Calculated properties

## TaCr2C (Cmmm)
r²SCAN results
theoretical E_gap: 0.00 eV

## V5Ru3 (P4/mmm), +0.75% (001) biaxial strain
r²SCAN results
V/N: 13.4 Å³/atom

## BaSr3Pt4Te4 (C2/m), +1% [010] uniaxial strain
r²SCAN results
first-shell Ba bond distance (max.): 3.539 Å
mean ε_trans: -0.351 %

## InAl7As7Bi (Cm)
PBEsol results
remark: doubtful
direction-averaged hole mass mh (harmonic mean): 0.338 m₀